First-principles data

With GGA-PBEsol, we obtain for monoclinic ZrTaGe2Si2 (C2/m) an avg. NN distance at the Ta site (12 neighbors) of 2.859 Å.